First-principles data

Crystal	Space group	Method	E_f [eV atom⁻¹]
praseodymium indate perovskite	-	HSE06	-2.53
Y2Co2Al	Immm	PBEsol	-0.38